Calculated properties

* Cu2MgIn2S5 (space group Cm), electrons: HSE06+SOC thermoelectric power (TEP) at 600 K with doping of 1e+18 per cubic centimetre -373 uV/K, thermoelectric power (TEP) at 600 K with doping of 1e+19 per cubic centimetre -187 uV/K, thermoelectric power (TEP) at 600 K with doping of 1e+20 per cubic centimetre -61 uV/K
* BaCu2SiTe4 (space group No. 23), free holes: r²SCAN+SOC (remark: The undoped crystal's own electrons and holes change the coefficient by 10 μV/K or more up to 10¹⁹ per cm³ at 300 K, up to 10¹⁹ at 600 K and up to 10²⁰ at 900 K, and the second set's often at heavier doping and lower temperature too. Those values, of which some even have their sign reversed, hang on the gap, and on giving electrons and holes the same relaxation time. r2SCAN usually makes a gap too narrow. HSE06 gives these bands a gap of 0.59 eV) thermoelectric power (TEP) at 600 K with doping of 1e+18 per cubic centimetre -21 uV/K, thermoelectric power (TEP) at 600 K with doping of 1e+19 per cubic centimetre 97 uV/K, thermoelectric power (TEP) at 600 K with doping of 1e+20 per cubic centimetre 126 uV/K
* Ba4Ta2O9 (space group P63/m), electrons: r²SCAN+SOC thermoelectric power (TEP) at 600 K with doping of 1e+18 per cubic centimetre -694 uV/K, thermoelectric power (TEP) at 600 K with doping of 1e+19 per cubic centimetre -495 uV/K, thermoelectric power (TEP) at 600 K with doping of 1e+20 per cubic centimetre -298 uV/K, thermoelectric power (TEP) at 600 K with doping of 1e+21 per cubic centimetre -114 uV/K
* Ba2CaUO6 (space group No. 14), n-type carriers: HSE06+SOC (remark: The electrons are so heavy that they may hop rather than move in bands, which the calculation assumes) thermoelectric power (TEP) at 600 K with doping of 1e+18 per cubic centimetre -816 uV/K, thermoelectric power (TEP) at 600 K with doping of 1e+19 per cubic centimetre -617 uV/K, thermoelectric power (TEP) at 600 K with doping of 1e+20 per cubic centimetre -418 uV/K, thermoelectric power (TEP) at 600 K with doping of 1e+21 per cubic centimetre -213 uV/K
* pyrite-type silicon diarsenide (space group No. 205), n-type carriers: HSE06+SOC thermoelectric power (TEP) at 600 K with doping of 1e+18 per cubic centimetre 11 uV/K, thermoelectric power (TEP) at 600 K with doping of 1e+19 per cubic centimetre 11 uV/K, thermoelectric power (TEP) at 600 K with doping of 1e+20 per cubic centimetre 11 uV/K, thermoelectric power (TEP) at 600 K with doping of 1e+21 per cubic centimetre 3 uV/K
* IrSb2 (space group P21/c), holes: HSE06+SOC thermoelectric power (TEP) at 600 K with doping of 1e+18 per cubic centimetre 591 uV/K, thermoelectric power (TEP) at 600 K with doping of 1e+19 per cubic centimetre 397 uV/K, thermoelectric power (TEP) at 600 K with doping of 1e+20 per cubic centimetre 207 uV/K, thermoelectric power (TEP) at 600 K with doping of 1e+21 per cubic centimetre 80 uV/K
* BiMgO3 (space group No. 14), free holes: r²SCAN+SOC thermoelectric power (TEP) at 600 K with doping of 1e+18 per cubic centimetre 746 uV/K, thermoelectric power (TEP) at 600 K with doping of 1e+19 per cubic centimetre 548 uV/K, thermoelectric power (TEP) at 600 K with doping of 1e+20 per cubic centimetre 350 uV/K, thermoelectric power (TEP) at 600 K with doping of 1e+21 per cubic centimetre 158 uV/K
* LaYO2Te (space group No. 107), n-type carriers: HSE06+SOC thermoelectric power (TEP) at 600 K with doping of 1e+18 per cubic centimetre -726 uV/K, thermoelectric power (TEP) at 600 K with doping of 1e+19 per cubic centimetre -528 uV/K, thermoelectric power (TEP) at 600 K with doping of 1e+20 per cubic centimetre -329 uV/K, thermoelectric power (TEP) at 600 K with doping of 1e+21 per cubic centimetre -126 uV/K
* BaZn3ScGaO7 (space group P63mc), electrons: HSE06+SOC thermoelectric power (TEP) at 600 K with doping of 1e+18 per cubic centimetre -449 uV/K, thermoelectric power (TEP) at 600 K with doping of 1e+19 per cubic centimetre -255 uV/K, thermoelectric power (TEP) at 600 K with doping of 1e+20 per cubic centimetre -94 uV/K
* elpasolite Cs2NaSmCl6, free holes: HSE06 thermoelectric power (TEP) at 600 K with doping of 1e+18 per cubic centimetre 800 uV/K, thermoelectric power (TEP) at 600 K with doping of 1e+19 per cubic centimetre 602 uV/K, thermoelectric power (TEP) at 600 K with doping of 1e+20 per cubic centimetre 403 uV/K, thermoelectric power (TEP) at 600 K with doping of 1e+21 per cubic centimetre 205 uV/K
* orthorhombic yttrium indium oxide, free holes: r²SCAN+SOC thermoelectric power (TEP) at 600 K with doping of 1e+18 per cubic centimetre 675 uV/K, thermoelectric power (TEP) at 600 K with doping of 1e+19 per cubic centimetre 478 uV/K, thermoelectric power (TEP) at 600 K with doping of 1e+20 per cubic centimetre 288 uV/K, thermoelectric power (TEP) at 600 K with doping of 1e+21 per cubic centimetre 144 uV/K
* Sr2NbO3N (space group Cmcm), electrons: r²SCAN+SOC (remark: The undoped crystal's own electrons and holes change the coefficient by 10 μV/K or more up to 10¹⁸ per cm³ at 900 K, and the second set's often at heavier doping and lower temperature too. Those values hang on the gap, and on giving electrons and holes the same relaxation time. r2SCAN usually makes a gap too narrow. HSE06 gives these bands a gap of 1.52 eV) thermoelectric power (TEP) at 600 K with doping of 1e+18 per cubic centimetre -538 uV/K, thermoelectric power (TEP) at 600 K with doping of 1e+19 per cubic centimetre -340 uV/K, thermoelectric power (TEP) at 600 K with doping of 1e+20 per cubic centimetre -145 uV/K
* tristrontium silicate (space group No. 140), free holes: r²SCAN+SOC thermoelectric power (TEP) at 600 K with doping of 1e+18 per cubic centimetre 830 uV/K, thermoelectric power (TEP) at 600 K with doping of 1e+19 per cubic centimetre 631 uV/K, thermoelectric power (TEP) at 600 K with doping of 1e+20 per cubic centimetre 433 uV/K, thermoelectric power (TEP) at 600 K with doping of 1e+21 per cubic centimetre 233 uV/K
* Mg2TaN3 (space group No. 15), free holes: HSE06+SOC thermoelectric power (TEP) at 600 K with doping of 1e+18 per cubic centimetre 536 uV/K, thermoelectric power (TEP) at 600 K with doping of 1e+19 per cubic centimetre 339 uV/K, thermoelectric power (TEP) at 600 K with doping of 1e+20 per cubic centimetre 158 uV/K, thermoelectric power (TEP) at 600 K with doping of 1e+21 per cubic centimetre 67 uV/K
* CsYMo2O8 (space group No. 13), n-type carriers: r²SCAN+SOC thermoelectric power (TEP) at 600 K with doping of 1e+18 per cubic centimetre -747 uV/K, thermoelectric power (TEP) at 600 K with doping of 1e+19 per cubic centimetre -549 uV/K, thermoelectric power (TEP) at 600 K with doping of 1e+20 per cubic centimetre -352 uV/K, thermoelectric power (TEP) at 600 K with doping of 1e+21 per cubic centimetre -164 uV/K
* W2MoTe4Se2 (space group No. 156), n-type carriers: HSE06+SOC thermoelectric power (TEP) at 600 K with doping of 1e+18 per cubic centimetre -288 uV/K, thermoelectric power (TEP) at 600 K with doping of 1e+19 per cubic centimetre -302 uV/K, thermoelectric power (TEP) at 600 K with doping of 1e+20 per cubic centimetre -120 uV/K